| Formula | Symmetry | System | Theory | Remark | Result |
|---|---|---|---|---|---|
| tetragonal YSi3 | I4/mmm, #139 | - | HSE | - | bulk modulus K 95 GPa |
| Al7PAs4Sb2 | R3m | - | r²SCAN | - | average electron effective mass 0.35 m0 |
| Y3NbO7 | Pnma | - | GGA-PBEsol | doubtful | average electron effective mass 2.23 m0 |
| orthorhombic Hg3ZnSe2Te2 | Pmm2, #25 | - | GGA-PBEsol | - | bulk modulus K 48 GPa |
| VNbCN | C2/m | - | LDA | - | DOS within ~0.2 eV of EF 0.394 states/eV per atom |
| MnPt2Al4 | R-3m | - | GGA-PBEsol | - | formation energy -0.79 eV atom⁻¹ |
| tetragonal TaP | I41md, #109 | [001] axis strained uniaxially by -2% | LDA | - | volume per atom 15.0 Å³ per atom |
| tetragonal Mn2CuCoSe4 | P-42m, #111 | - | GGA-PBEsol | doubtful | DOS within ~0.2 eV of EF 0.576 states/eV per atom; near-EF spin polarization 85.18 %; highest spin magnetic moment among all atomic sites 3.452 μ_B |
| orthorhombic Ga3AlNP3 | Pmm2, #25 | - | GFN1-xTB (tight binding) | - | Hill shear modulus 39.73 GPa; E_VRH 100.8 GPa; polycrystalline Poisson's ratio ν (Hill average) 0.269; calculated Vickers hardness (empirical relation) 5.999 GPa; polycrystalline P-wave velocity 5.882 km/s; speed of sound (shear waves, polycrystal) 3.307 km/s |
| InAl5As3Bi3 | P3m1 | on the lattice of InAl5As3Sb3 | HSE | - | calculated minimum direct band gap 0.385 eV |
| trigonal Ca3Y2MoO9 | P-3m1, #164 | - | r²SCAN-L | - | calculated minimum direct band gap 2.348 eV |
| rhombohedral Mg2La2Pt3 | R-3m, #166 | - | r²SCAN | - | formation energy -0.93 eV atom⁻¹ |